Computed values

PBEsol predicts that InGa2Al2Sb5 (I-4m2) has a Hill-averaged shear modulus GH of 27.71 GPa, an E_VRH of 70.26 GPa, an elastic stiffness c11 of 92.69 GPa, an elastic stiffness c12 of 20.98 GPa and an elastic stiffness c13 of 37.79 GPa.